DFT results

Crystal & Space group & Method & Remark & Result \\
\hline
Sn3Se2Cl2 & C2/m & r²SCAN+rVV10 & - & distance to the convex hull 54 meV per atom; crystal binding energy relative to isolated atoms 3.37 eV per atom; calculated density 4.88 g/cm^3; ΔH_f (incl. SOC) -0.731 eV per atom \\
TaRu3 & P6_3/mmc & r2SCAN meta-GGA & - & volume 14.5 Å³/atom \\
K3SnF7 & Cm & r2SCAN meta-GGA & - & distance to the convex hull 33 meV per atom; crystal binding energy relative to isolated atoms 4.03 eV per atom; calculated density 3.27 g/cm^3; ΔH_f (incl. SOC) -2.942 eV per atom \\
Sc5Au6Al & Immm & r2SCAN meta-GGA & - & Im ε_inter at ħω = 3 eV 9.4; Im ε_inter at ħω = 5 eV 9.2 \\
Sc6Sb3TeSe2 & C2/m & r2SCAN meta-GGA & - & average interband dielectric loss factor ε″ over the 800–2500 nm band 6.5 \\
YPt2AlSi & P4/nmm & r2SCAN meta-GGA & metallic, and in good metals electrons carry most of the heat & ratio of bulk modulus to shear modulus 4.25; longitudinal sound velocity v_L 4.48 km s⁻¹; transverse speed of sound 1.89 km s⁻¹; Debye-averaged speed of sound 2.14 km s⁻¹; θ_D 245 K; minimum lattice thermal conductivity 0.68 W/m-K \\
RbSn3As3 & Pnma & r²SCAN+SOC & - & spin-splitting energy ΔE (VB) 0.00 meV; spin-splitting coefficient α_VB 0.00 eV Å; energy separation of the spin-split conduction bands 0.00 meV; conduction-band spin-splitting coefficient α 0.00 eV Å \\
Sc3Fe4Ge4 & Immm & r2SCAN meta-GGA & - & enthalpy of formation -0.49 eV per atom \\
Cs2CrUO6(IO3)2 & P2_1/c & r2SCAN meta-GGA & - & average QTAIM charge of Cs 0.92 e; average QTAIM charge of Cr 2.19 e; average QTAIM charge of U 3.09 e; average QTAIM charge of I 2.68 e; average QTAIM charge of O -1.04 e \\
KSrAsCl6 & P312 & r²SCAN+rVV10 & - & energy separation between the two highest valence bands 0.79 eV \\
benitoite-type BaTiSi3O9 & - & GW (G0W0@r²SCAN) & - & calculated lowest direct bandgap 6.19 eV; QP renormalization factor Z_VBM 0.77; Z factor at the conduction band edge 0.74; calculated band gap in the presence of spin-orbit coupling 6.16 eV; calculated lowest direct bandgap including spin-orbit interaction 6.19 eV \\
ZnBe3Te4 & P-43m & r2SCAN meta-GGA & - & energy separation between the two highest valence bands 0.00 eV \\
Mg2Ag5 & C2/c & r2SCAN meta-GGA & - & elastic modulus c11 121 GPa; elastic modulus c12 61.7 GPa; elastic modulus c13 68.5 GPa; elastic modulus c22 130 GPa; elastic modulus c23 63.6 GPa; elastic modulus c33 118 GPa \\
Sr2NI & P6_3/mmc & r²SCAN+rVV10 & - & enthalpy of formation -1.35 eV per atom \\
CaPdCu4 & P-6m2 & r2SCAN meta-GGA & - & spectral reflectance R(λ) at 450 nm 50 %; spectral reflectance R(λ) at 550 nm 56 %; spectral reflectance R(λ) at 633 nm 63 %; spectral reflectance R(λ) at 650 nm 65 % \\
Sr2Rh4InSn3 & P-4m2 & r2SCAN meta-GGA & - & spectral reflectance R(λ) at 450 nm 52 %; spectral reflectance R(λ) at 550 nm 56 %; spectral reflectance R(λ) at 633 nm 59 %; spectral reflectance R(λ) at 650 nm 60 % \\
Zr5Sn3 & P6_3/mcm & r2SCAN meta-GGA & - & Zr 4d PDOS per atom integrated over occupied states 3.1; E_F-referenced center of mass of the occupied Zr 4d partial DOS -1.71 eV; Sn 5s PDOS per atom integrated over occupied states 1.3; E_F-referenced center of mass of the occupied Sn 5s partial DOS -8.00 eV; Sn 5p PDOS per atom integrated over occupied states 3.0; E_F-referenced center of mass of the occupied Sn 5p partial DOS -2.75 eV \\
C14H28CoNa2O20 & P-1 & r²SCAN+U+rVV10 & - & elastic modulus c24 -2.2 GPa; elastic modulus c25 -2.2 GPa; elastic modulus c26 -2.5 GPa; elastic modulus c34 -18.0 GPa; elastic modulus c35 -13.5 GPa; elastic modulus c36 2.8 GPa \\
MgZr6Bi & Amm2 & r2SCAN meta-GGA & - & volume-normalised absorption cross-section of a small spherical particle in water over 400–700 nm 14 μm²/μm³; volume-normalised absorption cross-section of a small spherical particle in water over 700–1350 nm 4.2 μm²/μm³ \\
RbNiFeF6 & P312 & r²SCAN+U & - & unsigned quadrupole coupling constant (QCC) of Ni 2.87 MHz; position of the highest-frequency peak in the nickel NQR spectrum 1.43 MHz; electric field gradient V_zz at Fe 1.18 ×10²¹ V/m²; asymmetry parameter η of the Fe EFG tensor 0.00; electric field gradient V_zz at F -5.94 ×10²¹ V/m²; asymmetry parameter η of the F EFG tensor 0.94 \\
Ti2PdZn & I4/mmm & r2SCAN meta-GGA & - & real permittivity ε′ at 633 nm -1.9; ε″(633 nm) 14 \\
C6H13Cl2NO5 & P21 & r²SCAN+SOC & - & spin-splitting energy ΔE (VB) 3 meV; energy separation of the spin-split conduction bands 0.00 meV \\
Sc2CuAg3 & P4mm & r2SCAN meta-GGA & - & real permittivity ε′ at 633 nm 4.6; ε″(633 nm) 18 \\
LuMnF7 & P21/m & r²SCAN+U & - & average Bader volume per Lu atom 11.3 Å3; average Bader volume per Mn atom 6.2 Å3; average Bader volume per F atom 14.0 Å3 \\